Relaxed structures from a DFT study of HfH(NH)Cl adsorbed on Hf/N-terminated HfN(100)

They can include metastable forms and reference structures, such as a clean host or a free molecule. Learned potentials proposed many of the starting structures, and made any amorphous part.

A slab (ClH2Hf41N41), relaxed in rev-vdW-DF2 with the first 40 atoms held:
85
Lattice="10.1277 0 0 0 10.1277 0 0 0 25" pbc="T T F"
N 0.01 0 6
Hf 5.074 0 6
N 3.048 1.013 6
Hf 8.112 1.013 6
Hf 1.023 2.026 6
N 6.087 2.026 6
Hf 4.061 3.038 6
N 9.125 3.038 6
N 2.035 4.051 6
Hf 7.099 4.051 6
Hf 0.01 5.064 6
N 5.074 5.064 6
Hf 3.048 6.077 6
N 8.112 6.077 6
N 1.023 7.089 6
Hf 6.087 7.089 6
N 4.061 8.102 6
Hf 9.125 8.102 6
Hf 2.035 9.115 6
N 7.099 9.115 6
Hf 0.01 0 8.265
N 5.074 0 8.265
Hf 3.048 1.013 8.265
N 8.112 1.013 8.265
N 1.023 2.026 8.265
Hf 6.087 2.026 8.265
N 4.061 3.038 8.265
Hf 9.125 3.038 8.265
Hf 2.035 4.051 8.265
N 7.099 4.051 8.265
N 0.01 5.064 8.265
Hf 5.074 5.064 8.265
N 3.048 6.077 8.265
Hf 8.112 6.077 8.265
Hf 1.023 7.089 8.265
N 6.087 7.089 8.265
Hf 4.061 8.102 8.265
N 9.125 8.102 8.265
N 2.035 9.115 8.265
Hf 7.099 9.115 8.265
Hf 8.113 1.014 10.508
Hf 1.035 2.037 10.517
Hf 4.052 3.067 10.524
Hf 7.081 4.067 10.53
Hf 0.041 5.08 10.521
Hf 6.061 7.082 10.521
Hf 9.146 8.091 10.524
Hf 2.039 9.086 10.518
Hf 5.065 10.119 10.517
N 0.013 0.001 10.554
N 3.049 1.012 10.566
N 6.084 2.027 10.555
N 9.123 3.047 10.558
N 2.038 4.056 10.556
N 5.068 5.071 10.56
Hf 3.043 6.084 10.639
N 8.115 6.078 10.557
N 1.021 7.092 10.577
N 4.056 8.096 10.583
N 7.103 9.112 10.563
Hf 0.01 0.025 12.695
Hf 3.052 1.017 12.706
Hf 6.087 2.019 12.701
Hf 9.109 3.037 12.698
Hf 8.104 6.077 12.698
Hf 7.115 9.124 12.709
N 8.111 1.017 12.84
N 1.016 2.017 12.844
N 4.079 3.026 12.799
Hf 2.014 3.99 12.797
N 7.132 4.041 12.827
Hf 5.145 5.04 12.809
N 10.116 5.058 12.777
N 6.111 7.104 12.794
N 9.106 8.12 12.844
Hf 4.103 8.168 12.811
N 2.029 9.153 12.766
N 5.082 0.019 12.855
N 3.031 6.066 12.861
Hf 0.954 7.139 12.928
H 2.291 4.363 14.75
Hf 3.009 6.17 14.965
N 1.262 7.058 15.086
Cl 5.227 5.065 15.507
H 0.529 7.415 15.701

A slab (ClH2Hf41N41), relaxed in rev-vdW-DF2 with the first 40 atoms held:
85
Lattice="10.1277 0 0 0 10.1277 0 0 0 25" pbc="T T F"
N 0.01 0 6
Hf 5.074 0 6
N 3.048 1.013 6
Hf 8.112 1.013 6
Hf 1.023 2.026 6
N 6.087 2.026 6
Hf 4.061 3.038 6
N 9.125 3.038 6
N 2.035 4.051 6
Hf 7.099 4.051 6
Hf 0.01 5.064 6
N 5.074 5.064 6
Hf 3.048 6.077 6
N 8.112 6.077 6
N 1.023 7.089 6
Hf 6.087 7.089 6
N 4.061 8.102 6
Hf 9.125 8.102 6
Hf 2.035 9.115 6
N 7.099 9.115 6
Hf 0.01 0 8.265
N 5.074 0 8.265
Hf 3.048 1.013 8.265
N 8.112 1.013 8.265
N 1.023 2.026 8.265
Hf 6.087 2.026 8.265
N 4.061 3.038 8.265
Hf 9.125 3.038 8.265
Hf 2.035 4.051 8.265
N 7.099 4.051 8.265
N 0.01 5.064 8.265
Hf 5.074 5.064 8.265
N 3.048 6.077 8.265
Hf 8.112 6.077 8.265
Hf 1.023 7.089 8.265
N 6.087 7.089 8.265
Hf 4.061 8.102 8.265
N 9.125 8.102 8.265
N 2.035 9.115 8.265
Hf 7.099 9.115 8.265
Hf 5.071 0.003 10.518
Hf 8.123 1.042 10.521
Hf 1.011 2.055 10.519
Hf 4.049 3.051 10.522
Hf 7.13 4.057 10.518
Hf 3.029 6.067 10.523
Hf 6.096 7.087 10.515
Hf 9.124 8.09 10.512
Hf 2.032 9.112 10.524
N 0.009 0.008 10.558
N 3.041 1.018 10.557
N 6.086 2.033 10.555
N 9.122 3.031 10.566
N 2.032 4.053 10.557
Hf 0.002 5.047 10.63
N 5.08 5.066 10.567
N 8.121 6.074 10.594
N 1.013 7.08 10.578
N 4.061 8.098 10.553
N 7.103 9.125 10.559
Hf 0.008 0.003 12.699
Hf 3.054 1.001 12.702
Hf 6.068 2.026 12.696
Hf 5.076 5.074 12.707
Hf 4.067 8.11 12.703
Hf 7.089 9.134 12.704
N 8.097 1.003 12.822
N 1.032 2.01 12.772
N 4.072 3.041 12.842
Hf 2.086 4.048 12.805
N 7.065 4.054 12.77
N 3.069 6.102 12.807
Hf 8.085 6.133 12.809
Hf 1.03 7.157 12.759
N 9.114 8.145 12.794
N 5.073 0.006 12.852
Hf 9.095 3.004 12.945
N 0.021 5.039 12.853
N 6.08 7.1 12.855
N 2.034 9.132 12.857
H 1.77 4.291 14.785
N 9.186 3.282 15.032
Hf 10.118 5.03 15.076
H 8.814 2.744 15.817
Cl 0.027 6.301 17.081

A slab (ClH2Hf41N41), relaxed in rev-vdW-DF2 with the first 40 atoms held:
85
Lattice="10.1277 0 0 0 10.1277 0 0 0 25" pbc="T T F"
N 0.01 0 6
Hf 5.074 0 6
N 3.048 1.013 6
Hf 8.112 1.013 6
Hf 1.023 2.026 6
N 6.087 2.026 6
Hf 4.061 3.038 6
N 9.125 3.038 6
N 2.035 4.051 6
Hf 7.099 4.051 6
Hf 0.01 5.064 6
N 5.074 5.064 6
Hf 3.048 6.077 6
N 8.112 6.077 6
N 1.023 7.089 6
Hf 6.087 7.089 6
N 4.061 8.102 6
Hf 9.125 8.102 6
Hf 2.035 9.115 6
N 7.099 9.115 6
Hf 0.01 0 8.265
N 5.074 0 8.265
Hf 3.048 1.013 8.265
N 8.112 1.013 8.265
N 1.023 2.026 8.265
Hf 6.087 2.026 8.265
N 4.061 3.038 8.265
Hf 9.125 3.038 8.265
Hf 2.035 4.051 8.265
N 7.099 4.051 8.265
N 0.01 5.064 8.265
Hf 5.074 5.064 8.265
N 3.048 6.077 8.265
Hf 8.112 6.077 8.265
Hf 1.023 7.089 8.265
N 6.087 7.089 8.265
Hf 4.061 8.102 8.265
N 9.125 8.102 8.265
N 2.035 9.115 8.265
Hf 7.099 9.115 8.265
Hf 8.1 1 10.522
Hf 1.02 2.023 10.519
Hf 4.064 3.048 10.515
Hf 7.093 4.082 10.518
Hf 10.109 5.075 10.521
Hf 3.061 6.075 10.512
Hf 9.095 8.091 10.519
Hf 2.038 9.111 10.524
Hf 5.083 10.108 10.523
N 3.052 1.012 10.553
N 6.085 2.032 10.567
N 9.117 3.038 10.555
N 2.026 4.055 10.558
N 5.077 5.073 10.594
N 8.12 6.074 10.566
N 1.015 7.088 10.558
Hf 6.104 7.081 10.63
N 4.071 8.092 10.578
N 7.097 9.111 10.558
N 0.004 10.12 10.557
Hf 0.022 0.005 12.702
Hf 3.041 1.019 12.703
Hf 6.077 2.028 12.707
Hf 9.125 3.019 12.696
Hf 2.016 4.041 12.704
Hf 1.02 7.087 12.7
N 5.049 0.021 12.807
N 8.109 1.024 12.842
N 7.096 4.016 12.77
N 0.019 5.049 12.822
Hf 5.018 5.036 12.808
N 3.006 6.066 12.795
Hf 3.994 8.11 12.759
N 9.141 8.111 12.772
Hf 7.103 9.165 12.805
N 1.016 2.025 12.852
N 4.051 3.032 12.855
Hf 8.147 6.047 12.945
N 6.112 7.1 12.852
N 2.019 9.113 12.857
H 6.86 8.847 14.786
N 7.866 6.136 15.031
Hf 6.118 7.068 15.075
H 8.396 5.752 15.817
Cl 4.831 7.085 17.069

A slab (ClH2Hf41N41), relaxed in rev-vdW-DF2 with the first 40 atoms held:
85
Lattice="10.1277 0 0 0 10.1277 0 0 0 25" pbc="T T F"
N 0.01 0 6
Hf 5.074 0 6
N 3.048 1.013 6
Hf 8.112 1.013 6
Hf 1.023 2.026 6
N 6.087 2.026 6
Hf 4.061 3.038 6
N 9.125 3.038 6
N 2.035 4.051 6
Hf 7.099 4.051 6
Hf 0.01 5.064 6
N 5.074 5.064 6
Hf 3.048 6.077 6
N 8.112 6.077 6
N 1.023 7.089 6
Hf 6.087 7.089 6
N 4.061 8.102 6
Hf 9.125 8.102 6
Hf 2.035 9.115 6
N 7.099 9.115 6
Hf 0.01 0 8.265
N 5.074 0 8.265
Hf 3.048 1.013 8.265
N 8.112 1.013 8.265
N 1.023 2.026 8.265
Hf 6.087 2.026 8.265
N 4.061 3.038 8.265
Hf 9.125 3.038 8.265
Hf 2.035 4.051 8.265
N 7.099 4.051 8.265
N 0.01 5.064 8.265
Hf 5.074 5.064 8.265
N 3.048 6.077 8.265
Hf 8.112 6.077 8.265
Hf 1.023 7.089 8.265
N 6.087 7.089 8.265
Hf 4.061 8.102 8.265
N 9.125 8.102 8.265
N 2.035 9.115 8.265
Hf 7.099 9.115 8.265
Hf 5.083 0.006 10.512
Hf 0.992 2.019 10.519
Hf 4.067 3.031 10.521
Hf 7.111 4.019 10.517
Hf 10.123 5.039 10.522
Hf 3.045 6.074 10.516
Hf 6.089 7.093 10.518
N 4.056 8.104 10.547
Hf 9.123 8.125 10.525
Hf 2.016 9.119 10.521
N 0.008 0.005 10.555
N 3.039 1.01 10.562
Hf 8.123 1.029 10.63
N 6.093 2.018 10.596
N 9.126 3.046 10.569
N 2.031 4.043 10.56
N 5.08 5.06 10.566
N 8.111 6.073 10.56
N 1.017 7.08 10.554
N 7.102 9.127 10.576
Hf 3.045 1.003 12.704
Hf 2.049 4.051 12.702
Hf 5.063 5.072 12.71
Hf 8.105 6.086 12.7
Hf 1.024 7.077 12.699
Hf 4.041 8.096 12.697
N 1.041 2.033 12.772
Hf 6.026 2.017 12.81
N 7.077 4.075 12.766
N 0.013 5.081 12.824
N 3.04 6.072 12.849
N 9.118 8.069 12.811
N 2.038 9.106 12.846
Hf 7.044 9.071 12.758
Hf 0.041 10.085 12.803
N 5.036 10.107 12.796
N 8.138 1.019 12.852
N 4.049 3.035 12.857
Hf 9.137 3.082 12.949
N 6.074 7.077 12.85
H 9.791 0.071 14.783
N 8.957 2.841 15.034
Hf 8.126 1.042 15.074
H 9.143 3.469 15.819
Cl 7.12 0.228 17.064
